Calculated properties

When MoO3 (molybdic oxide) (space group P-62m, hexagonal) is calculated with r²SCAN+U, the formation energy is -1.67 eV/atom. Experiment gives MoO3 (Pnma) a formation enthalpy of -753.6 kJ/mol.
We ran r²SCAN on Mg3Zr5C (space group P63/mcm, hexagonal) and found that its formation energy is -0.09 eV/atom.
We ran a hydrogen-like model (on r²SCAN's band mass) on a substitutional lanthanum impurity at the zinc site in alpha-BaZn2As2 (remark: a hydrogen-like estimate) and found that its defect's deepest level by HSE06, from the nearer band edge is 0.01 eV and its La's donor level below the conduction-band bottom, by HSE06 is 0.01 eV.
When Bi3AsTe3 (space group P21/m, monoclinic) is calculated with the study of doping limits (r²SCAN+rVV10, against HSE06's band edges), the p-type doping limit above the valence-band top is 0.54 eV.